With DFT-HSE06, we obtain for RbCa₂O₆At [R3̄, #148] a calculated E_gap of 3.1 eV.
With DFT-HSE06, we obtain for CoPdAgIn [Pmmm] (on the lattice of PtPdAgIn) a calculated E_gap of 0.0 eV.